Computed values

HSE06, of the electrons alone, at long wavelengths gives tetragonal zircon BVO a birefringence of 0.298 and a refractive index of 2.226. As measured, BiVO4 (phase not stated) has a refractive index of 2.45 (single crystal, at 670 nm, mean refractive index).